rutile titanium dioxide, Au incorporated on the Ti sublattice, charge -3, atom: Ti with 6 O at 1.82 to 2.01 Å, 3.6 Å from the defect; r2SCAN ΔSCF (remark: such values missed their lab check, which had only other elements); initial-state part of the Ti 2p shift (relative to the perfect crystal) -0.43 eV